Simulation summary

compound, space group, functional, result, expt.
ZrTiAs, P-62m, DFT (PBEsol), V/N 17 A^3/atom, -
ZrOS, R-3m, r²SCAN+rVV10, calculated density 4.59 g/cm3; cohesive energy E_c 6.73 eV atom⁻¹, "ZrOS (cubic, P213): density = 4.87 g/cm³"
Bi4NiCoO8, P-4, r²SCAN+U, "calculated smallest direct band-gap energy E_g,dir 2.13 eV", -
CoThI5Br, C2/m, r²SCAN+U, largest local moment 2.60 μB; magnetisation μ_0M 0.00 T; E(lowest non-FM order) − E(FM) -2 meV per magnetic atom, -